DFT results

Compound & Symmetry & Case & Functional & Ag solution energy E$_{sol}$ [eV] & Ag solution enthalpy at saturation [eV] & Ag solute misfit volume ΔV [Å3] & Solute–vacancy binding energy of silver [eV] \\
\hline
HfGe & Pnma & silver dissolved at low concentration & r²SCAN & 1.32 & 1.32 & 4.8 & 0.17 \\